Computed values

HSE06 gives Ag4B4TeSSe6 [P1] (remark: doubtful: it includes the strain energy of another functional's geometry) a mixing energy relative to Ag2B2SSe3 and Ag2B2TeSe3 in the P1 structure of -1.507 meV/atom.